DFT results

intermetallic ErFe6Al6 (#71) / r²SCAN / rigidity modulus 89 GPa / Young's modulus of elasticity 213 GPa
SnSeS (#14) / r2SCAN+rVV10 / rigidity modulus 8 GPa / Young's modulus of elasticity 20 GPa